First-principles data

Pb₁₅NiS₃₂ (I4)
functional: DFT-HSE06
net spin moment: 0.00 μ_B/atom